Calculations on the reaction N-H* + Hf(NEtMe)4 → N-Hf(NEtMe)3* + HNEtMe (Hf(NEtMe)4 = tetrakis(ethylmethylamido)hafnium) on non-crystalline Si₃N₄ with areal densities of 4.3 F and 4.3 NH per square nanometre (1.16 nm² supercell, gas pressure 10 Pa) with transition-state theory on rev-vdW-DF2//r2SCAN+rVV10 (remark: this method missed its lab check on sticking probabilities; crowded by its periodic images; its edge-sharing tetrahedra may be unusually reactive; one patch of a glass that a learned potential made; the slab has a lower form; with estimated vibrations) yield a Arrhenius activation energy of the reaction from the adsorbed state (250 °C) of 0.47 eV, a log10 of the rate constant of the reaction from the adsorbed state in s⁻¹ (250 °C) of 9.0, a log10 of the reverse rate constant in s⁻¹ (250 °C) of 4.6 and a log10 of the reaction probability per collision (250 °C) of -3.6.
With transition-state theory on optB88-vdW//r2SCAN+rVV10, we obtain for the reaction OH* + PhPO3H2 → C6H6O3P* + H2O (PhPO3H2 = phenylphosphonic acid) on methylated amorphous SiO₂ as a model for SiOCH, with 2.8 Si–CH₃ nm⁻² and 1.4 OH nm⁻² (1.45 nm² supercell, gas pressure 10 Pa) (remark: r2SCAN+rVV10 missed its lab check on sticking probabilities; a higher saddle may lie on the way; one patch of a glass that a learned potential made; the slab may have a lower form) a Arrhenius activation energy of the reaction from the adsorbed state (250 °C) of 1.11 eV, a log10 of the rate constant of the reaction from the adsorbed state in s⁻¹ (250 °C) of 1.6, a log10 of the reverse rate constant in s⁻¹ (250 °C) of 6.9 and a log10 of the reaction probability per collision (250 °C) of -2.8.